First-principles data

| compound | symmetry | method | result |
|---|---|---|---|
| NbCrPd14 | P4/mmm | r²SCAN | nearest neighbours (Cr–Pd) 2.73 Å; nearest neighbours (Nb–Pd) 2.73 Å; nearest neighbours (Pd–Pd) 2.73 Å |
| AlB8Nb2Ti | P6/mmm, hexagonal | r²SCAN | interband ε2 (3 eV) 18; interband ε2 (5 eV) 9.3 |